{"formula": "L12 Ni3Fe", "sg": "Pm-3m", "case": "at 7.5 GPa", "xc": "DFT (PBEsol)", "softest optical mode frequency at q = 0 (negative if unstable) [1/cm]": 221.7}
{"formula": "rhombohedral In1 P2 Tl1", "sg": "R3m, rhombohedral", "xc": "MACE-MPA-0+D3(BJ) (machine-learned potential)", "softest optical mode frequency at q = 0 (negative if unstable) [1/cm]": 41.67}
{"formula": "trigonal Cd3 Hg3 S5 Se1", "sg": "P3m1, trigonal", "xc": "MACE-MPA-0 (machine-learned potential)", "softest optical mode frequency at q = 0 (negative if unstable) [1/cm]": 16.73}
{"formula": "rhombohedral ordered AlP0.5Sb0.5", "sg": "R3m, rhombohedral", "case": "at 6 GPa", "xc": "r2SCAN meta-GGA", "softest optical mode frequency at q = 0 (negative if unstable) [1/cm]": 69.37}
{"formula": "orthorhombic Ir1 Si2 V1", "sg": "Pmc21, orthorhombic", "xc": "MACE-MPA-0 (machine-learned potential)", "softest optical mode frequency at q = 0 (negative if unstable) [1/cm]": 56.52}
{"formula": "WTeS6", "sg": "P4/mmm", "xc": "PET-MAD-S 1.6 (machine-learned potential)", "softest optical mode frequency at q = 0 (negative if unstable) [1/cm]": -149.4}
{"formula": "rhombohedral Al8 As4 N1 P3", "sg": "R3m, rhombohedral", "xc": "DFT (PBEsol)", "softest optical mode frequency at q = 0 (negative if unstable) [1/cm]": 66.60}
{"formula": "In2MoO6", "sg": "P-31m", "xc": "PET-OMat-S (machine-learned potential)", "softest optical mode frequency at q = 0 (negative if unstable) [1/cm]": 38.31}
{"formula": "hexagonal Ga1 S1", "sg": "P-6m2, hexagonal", "case": "on the lattice of GaSe", "xc": "PBE+D3(BJ)", "softest optical mode frequency at q = 0 (negative if unstable) [1/cm]": 14.40}
{"formula": "GaAlSb2", "sg": "Pmn21", "xc": "SevenNet-l3i5 (machine-learned potential)", "softest optical mode frequency at q = 0 (negative if unstable) [1/cm]": 46.96}
{"formula": "monoclinic Al1 Fe1 O6 Sc2", "sg": "C2/m, monoclinic", "xc": "PET-OMat-S (machine-learned potential)", "softest optical mode frequency at q = 0 (negative if unstable) [1/cm]": -258.1}
{"formula": "cuprite (Cu2O)", "case": "+4.5% shear strain between [001] and [110]", "xc": "rigid-ion Morse (force field)", "softest optical mode frequency at q = 0 (negative if unstable) [1/cm]": -39.50}
{"formula": "orthorhombic C1 Cr1 N2 W2", "sg": "Amm2, orthorhombic", "xc": "PET-OMat-S (machine-learned potential)", "softest optical mode frequency at q = 0 (negative if unstable) [1/cm]": 106.0}
{"formula": "alpha′-Ag3In", "case": "+1% biaxial strain in the (110) plane", "xc": "DFT (PBEsol)", "softest optical mode frequency at q = 0 (negative if unstable) [1/cm]": 92.74}
{"formula": "monoclinic Nb5 P6 Ta1", "sg": "Cm, monoclinic", "xc": "PET-MAD-S 1.6 (machine-learned potential)", "softest optical mode frequency at q = 0 (negative if unstable) [1/cm]": 112.1}
{"formula": "cubic Ag1 Zr3", "sg": "Pm-3m, cubic", "xc": "DFT (PBEsol)", "softest optical mode frequency at q = 0 (negative if unstable) [1/cm]": 107.1}